Simulation summary

Ir3AgPt in R3m by DFT-LDA => N(E) within ~0.2 eV of EF 1.125 states/eV per atom
RbCu4Te3 in P4/mmm, +4.5% biaxial strain in the (001) plane, other dimensions held by GGA-PBEsol => N(E) within ~0.2 eV of EF 0.372 states/eV per atom, E_strain 18.42 meV atom⁻¹, average in-plane stress (tensile positive) 2.557 GPa